First-principles data

tetragonal CSi3 [P-4m2, tetragonal], +0.75% shear strain between [100] and [001] by DFT (PBE) → mean density of states in a window of roughly ±0.2 eV centred on E_F 0.113 states/eV per atom, E(ε) − E(0) 0.283 meV/atom, τ_shear 0.804 GPa
NdFeSi [P4/nmm], -4.5% biaxial strain in the (001) plane, other dimensions held by WC (remark: doubtful) → mean density of states in a window of roughly ±0.2 eV centred on E_F 4.491 states/eV per atom, degree of spin polarisation around E_F 81.50 %, largest local magnetic moment (spin contribution) 3.266 μ_B
tetragonal WMoZn2O8 [I-4, tetragonal] by DFT (PBE) → E_f -1.77 eV per atom
orthorhombic CdCsF2I [Pmmm, orthorhombic], +0.5% biaxial strain in the (001) plane by PBE+D3(BJ) → average volume per atom 27.5 Å3/atom
WFe2 Laves phase by DFT (PBEsol) (remark: doubtful) → average volume per atom 11.8 Å3/atom
trigonal Zn2Cd2S3Se [P3m1, trigonal] by MACE-MPA-0 (machine-learned potential) → bulk modulus K 55 GPa
tetragonal Hf2SrBaO6 [P4/mmm, tetragonal], -0.8% biaxial strain in the (001) plane by DFT (PBE) → lattice constant a 4.151 Å, c-axis lattice parameter 8.401 Å, ρ_calc 7.776 g/cc, average nearest-neighbor distance 2.250 Å, d_min(O–first shell) 2.072 Å, distance from oxygen to the furthest atom in its first coordination sphere 2.128 Å
InGaSb2 [P3m1] by MACE-MPA-0 (machine-learned potential) → bulk modulus K 44 GPa